Task: estimate the HISS result for a single oxygen vacancy with an added NH unit near the amorphous HfO2/amorphous In2O3 heterointerface (at a depth of 5.4 Å in amorphous HfO2 from interface 1) (remark: one site in one model; a metastable level in HSE06; the same calculation in HSE06 missed its lab check).
Answer: (+1/0) charge transition level above the VBM of amorphous In2O3 1.58 eV